When Mg<sub>3</sub>BeS<sub>2</sub>Se<sub>2</sub> [R3m] is calculated with GW (G₀W₀@HSE06), the calculated E<sub>g</sub> (direct) is 4.534 eV. When Mg<sub>2</sub>SiSe<sub>4</sub> [I-42m] is calculated with GGA-PBEsol, the lowest optical phonon frequency at Γ (imaginary shown as negative) is 58.62 cm⁻¹, the average ε<sub>∞</sub> is 5.220, the static refractive index n(0) averaged over directions is 2.285 and the birefringence (n<sub>e</sub> − n<sub>o</sub>) is -0.002.